DFT results

At the DFT (PBEsol) level, an open step edge running parallel to [11-2] on Ti-terminated (111) terraces of TiN (space group Fm-3m) (unreconstructed, step height one layer, (375) vicinal with 7.4 Å terraces, most stable edge termination (PBEsol, chemical potentials midway between pure-element limits), minimum-coordination atom Ti with 3 neighbours, 1 extra N atom per period beyond the crystal and its terraces) (remark: the same calculation in r2SCAN+rVV10 missed its lab check; the unreconstructed terrace may be unstable against steps) shows a step formation energy per period at chemical potentials midway between the elemental limits of -917 meV, an E_step per unit length (μ midway between the pure-element limits) of -177.9 meV/Å, a formation energy per step period at the chemical potential of elemental titanium of 1026 meV and a formation energy per step period at the chemical potential of elemental nitrogen of -2861 meV.
According to DFT (PBEsol), the close-packed steps (A and B in turn) on the (0001) surface of Ti (space group P63/mmc) (unreconstructed, one layer high, from the vicinal (0 1 -1 11) surface with terraces 13.8 Å wide, mean of two alternating steps) (remark: the same calculation in r2SCAN+rVV10 missed its lab check) has a formation energy per step-edge period of 231 meV and an E_step per unit length of 79.5 meV/Å.
According to DFT (PBEsol), the open step along [11-2] on the (111) surface of Pt (space group Fm-3m) (unreconstructed, one layer high, from the vicinal (354) surface with terraces 11.1 Å wide) (remark: the same calculation in r2SCAN+rVV10 missed its lab check) has a formation energy per step-edge period of 730 meV and an E_step per unit length of 152.1 meV/Å.
According to RPBE on rescaled PBEsol geometries, the step along [1-12] on the (110) surface of Ir (space group Fm-3m) (unreconstructed, one layer high, from the vicinal (13 11 -1) surface with terraces 13.3 Å wide) (remark: the same calculation in r2SCAN+rVV10 missed its lab check; not converged with the slab's thickness or the k-mesh) has a formation energy per step-edge period of 176 meV and an E_step per unit length of 36.9 meV/Å.
At the r²SCAN+rVV10 on rescaled PBEsol geometries level, the [11-2]-oriented open step edge on the (111) face of Co (space group Fm-3m) (vicinal model: unreconstructed (354), single-height steps, terrace width = 9.8 Å) (remark: this method missed its lab check) shows a formation energy per step-edge period of 804 meV and an E_step per unit length of 187.4 meV/Å.
According to RPBE on rescaled PBEsol geometries, the [1-10] step on the (110) surface of Cu (space group Fm-3m) (vicinal model: unreconstructed (9 9 -1), single-height steps, terrace width = 16.1 Å) (remark: the same calculation in r2SCAN+rVV10 missed its lab check; not converged with the slab's thickness or the k-mesh) has a formation energy per step-edge period of -5 meV and an E_step per unit length of -2.0 meV/Å.
According to LDA on rescaled PBEsol geometries, the [11-2]-oriented open step edge on the (111) face of NiSi2 (structure: fluorite (C1), reconstruction: none, terrace termination: full Si-Ni-Si layer, step height: one layer, vicinal surface: (375), terrace width: 9.5 Å, edge termination: third lowest in PBEsol energy at mid-range μ, least coordinated atom: Ni (CN 4), Si deficiency relative to bulk and terraces: 1 per period) (remark: the same calculation in r2SCAN+rVV10 missed its lab check) has a step formation energy per period at chemical potentials midway between the elemental limits of 1469 meV, an E_step per unit length (μ midway between the pure-element limits) of 223.7 meV/Å, a formation energy per step period at the chemical potential of elemental nickel of 1124 meV and a formation energy per step period at the chemical potential of elemental silicon of 1814 meV.